With r²SCAN, we obtain for Sc2InAl2N5 (C2/m) a mean distance from Al to its 6 nearest neighbours of 2.119 Å.
Calculations on Cu$_3$ScAl$_2$O$_6$ (C2/m) with r²SCAN yield a mean distance from Al to its 6 nearest neighbours of 1.920 Å and a mean distance from Sc to its 6 nearest neighbours of 2.100 Å.
Calculations on ordered Sc$_{0.25}$In$_{0.25}$Al$_{0.5}$N (Cm) with HSE06 yield a mean distance from Al to its 6 nearest neighbours of 2.117 Å.
With r²SCAN, we obtain for Cu$_3$Sc$_2$AlO$_6$ (C2/m) a mean distance from Al to its 6 nearest neighbours of 1.925 Å and a mean distance from Sc to its 6 nearest neighbours of 2.117 Å.
Calculations on ordered Ga$_{0.25}$Sc$_{0.5}$Al$_{0.25}$N (Cm) with HSE06 yield a mean distance from Al to its 6 nearest neighbours of 2.106 Å and a mean distance from Sc to its 6 nearest neighbours of 2.193 Å.
With r²SCAN, we obtain for monoclinic AlNbO$_4$ (C2/m) a mean distance from Al to its 6 nearest neighbours of 1.909 Å.
With r²SCAN, we obtain for ordered Al$_{0.5}$In$_{0.5}$F$_2$ (C2/c) a mean distance from Al to its 6 nearest neighbours of 1.815 Å.